{"compound": "alpha-quartz SiO2", "space_group": "P3221", "system": "Ge on Si's site next to interstitial K, charge 0, spin 1/2, about C1 symmetry, nucleus: K with 8 O at 2.43 to 2.88 Å, part of the defect, 3.09 Å from the atom with the most spin", "method": "r2SCAN on HSE06 geometries", "remark": "this charge is never the stable one; the isotropic part lacks core polarization", "isotropic ³⁹K hyperfine coupling a [MHz]": 1.04, "anisotropic ³⁹K hyperfine constant b (A∥ = a + 2b) [MHz]": 0.09}